Calculated properties

Formula & Space group & System & Theory & Surface energy [J/m2] \\
\hline
tetragonal SeTe2Y3(110) & I4/mmm & 8.9 Å slab & DFT (r2SCAN) & 0.44 \\
tetragonal MgSe3Zn2(100) & I-4m2 & 6.1 Å slab & r2SCAN+D3(BJ) & 0.62 \\